crystal	space group	system	theory	remark	result
Cu(110) + 2.8 S/nm² (adsorbed on the bare surface)	-	0.72 nm² cell	RPBE//r²SCAN+rVV10	r2SCAN+rVV10 missed its lab check on level shifts	surface work function 4.68 eV; shift in work function (ΔΦ) caused by the surface modification 0.39 eV
t-phase Hf0.5Zr0.5O2 (space group P42/nmc) with 12.5 cation% Ti	-	clamped to the polar phase's (001) plane at 0% biaxial strain, in its own lowest orientation, one quasi-random Hf14Zr14Ti4O64 cell	r2SCAN	not checked against measurements; the tetragonal cell is distorted, and is tetragonal only on average	calculated band gap Eg (counting any defect levels) 3.76 eV
the gas-phase dissociative ionization e⁻ + AlMe2(SH) → AlMe(SH)⁺ + CH3 + 2 e⁻	-	-	r²SCAN-D4//ωB97X-D3(BJ)	not checked against measurements	thermodynamic threshold energy at 0 K 10.04 eV
Pca2₁ HfO2 with 12.5% Al on cation sites, compensated by vacancies on 3.12% of O sites	-	(001) film at 0% biaxial strain, one quasi-random Hf28Al4O62 cell, single domain, axis 1 the long one and 3 along the polarization as counted from fluorite	LDA	not checked against measurements; a more distorted form of the stress-free polar phase is lower	piezoelectric tensor component e33 -2.00 C/m²; piezoelectric tensor component e31 -1.43 C/m²; piezoelectric tensor component e32 -1.43 C/m²; piezoelectric tensor component e15 -0.04 C/m²; piezoelectric tensor component e24 0.60 C/m²
a-In-Zn-O (cation ratio In:Zn = 1:3)	-	O atom (bonded to 2 In and 2 Zn; 3.03 Å from the defect) at an O vacancy holding one H (charge +1; as H on metal; the missing O was bonded to 1 In and 3 Zn; nearest metals Zn at 2.0 Å, Zn at 2.0 Å, In at 2.4 Å, Zn at 2.4 Å and Zn at 3.2 Å)	HSE06 on r²SCAN geometries	such values missed their lab check; a learned potential made the glass; the sign means little, as η is near 1	oxygen-17 quadrupolar coupling C_Q 3.65 MHz
amorphous indium gallium zinc oxide with an atomic ratio of In:Ga:Zn = 5:1:3	-	Zn atom (bonded to 4 O; to 5 O without the defect; 2.56 Å from the defect) at an O vacancy (charge 0; the missing O was bonded to 2 In and 2 Zn; nearest metals In at 1.4 Å, Zn at 1.8 Å, Zn at 2.6 Å, In at 2.6 Å and Zn at 3.1 Å)	HSE06 on r²SCAN geometries	such values missed their lab check; a learned potential made the glass	⁶⁷Zn quadrupole coupling constant (C_Q) 36.1 MHz
vacuum-separated HfO2 (001) slab containing 6 cation planes and constructed from the non-centrosymmetric orthorhombic structure (space group Pca2_1)	-	polar axis c, with 1 × (O replaced by 2 F) on each face per 26 Å² cell, faces named by its polarization as cut	PBEsol on r²SCAN+rVV10 geometries	not checked against measurements; the film left that phase as it relaxed, and what it became depends on the search; rough, as the bare film leaves this phase	oxygen-to-fluorine substitution energy of the bare film per O replaced by 2 F (reactant HF, byproduct H2O, negative if favorable) -2.358 eV
VN	P-6m2	W migration by the vacancy mechanism, on V's site, paired with a vacancy of V	PBEsol on r²SCAN geometries	the same calculation in r2SCAN missed its lab check	Q at fixed vacancy concentration 3.13 eV
amorphous indium gallium zinc oxide with an atomic ratio of In:Ga:Zn = 4:2:3	-	O atom (bonded to 2 In and 1 Zn; 3.13 Å from the defect) at an O vacancy (charge +2; the missing O was bonded to 2 In, 1 Ga and 1 Zn; nearest metals In at 2.0 Å, Zn at 2.3 Å, Ga at 2.3 Å, In at 2.7 Å and In at 3.4 Å)	r2SCAN	such values missed their lab check; a learned potential made the glass; the structure isn't a minimum in HSE06	oxygen-17 quadrupolar coupling C_Q 5.41 MHz; electric field gradient asymmetry parameter 0.54
CuAu-I Ga0.5Al0.5As	-	Sb dopant on an As site, an ordered alloy, with the pure elements as reservoirs	HSE06	not checked against measurements	E_form (EF at midgap) 0.80 eV; q minimizing the formation energy E_f(q) at EF = Eg/2 above the VBM 0.00 e; E_f(q = 0, EF = E_VBM) 0.80 eV
HCHO adsorbed on OH-terminated amorphous Al2O3 (7.2 OH nm⁻²)	-	coverage 0.90 per nm², reacted: CH3O2 (with OH from the surface, on Al)	RPBE-D3//r²SCAN+rVV10	not checked against measurements; one small patch, and a learned potential made the glass; the surface is metastable, as it has a lower form; other products may be lower	energy of reactive adsorption from the gas phase, negative for exothermic adsorption -0.84 eV
clean W(110) surface	-	reaction HfCl4 → HfCl3* + Cl* at a full inhibitor layer of benzaldehyde (bound by benzaldehyde → C7H5O* + ½ H2; 2.0 per nm²), less one molecule per cell,, 1.48 nm² cell	r²SCAN+rVV10	-	net Bader charge of the reacting W atom at the TS 0.12 e; net Bader charge of the reacting Hf atom at the TS 1.91 e; net Bader charge of the reacting Cl atom at the TS -0.68 e